DFT results

| formula | functional | remark | energy of the substitutional Nb above the most stable state of Nb there [eV] | energy of the pair of substitutional Nb and a vacancy on Mo sites above the most stable state of Nb there [eV] |
|---|---|---|---|---|
| volume diffusion of Nb in BCC Mo | RPBE | the same calculation in r2SCAN missed its lab check | 0.00 | 2.75 |